Computed values

According to r2SCAN+rVV10, K$_{3}$As$_{2}$Te$_{4}$ (C2/c) has a plasma frequency of 1.16 eV, a rms Fermi velocity of 2.28 ×10⁵ m/s, a resistivity times mean free path of 95.5 ×10⁻¹⁶ Ω m², a lowest plasma frequency of 0.51 eV, a highest plasma frequency of 1.50 eV and a resistivity times mean free path along best axis of 56.0 ×10⁻¹⁶ Ω m².

According to hybrid DFT (HSE06), Ba2YSnO6 (Fm-3m) has a calculated band gap of 0.00 eV.

At the r2SCAN+rVV10 shifted to the HSE06 gap level, Tb$_{6}$RhBr$_{10}$ (P$\bar{1}$) (remark: 4f levels left out) shows a calculated onset above band gap of 0.09 eV, an onset of direct absorption at 10 per μm of 1.51 eV, a direct absorption at 589 nm of 13 per μm and an efficiency of an ideal solar cell 0.5 μm thick by direct absorption of 10.4 %.

According to r2SCAN+rVV10, Fr$_{3}$Ca$_{2}$Cl$_{7}$ (I4/mmm) has a volume of 33.9 Å³/atom.

According to DFT (r2SCAN), PmAg2PuO6 (R-3) has a volume of 14.4 Å³/atom.

According to r2SCAN+rVV10, C16H28N2O10PtS4 (P-1) has a nearest neighbours (H–O) of 0.97 Å, a nearest neighbours (N–H) of 1.04 Å, a nearest neighbours (H–C) of 1.09 Å, a nearest neighbours (C–O) of 1.22 Å, a nearest neighbours (C–S) of 1.71 Å and a nearest neighbours (Pt–S) of 2.29 Å.

According to DFT (r2SCAN), Li$_{4}$TeO$_{5}$ (P$\bar{1}$) has a mean electron mass of 0.72 m_e.

According to r2SCAN+U, AgBiCo$_{2}$F$_{8}$ (Cmmm) has an energy above hull of 89 meV/atom, a density of 5.57 g/cm³ and a formation energy with spin-orbit coupling of -2.119 eV/atom.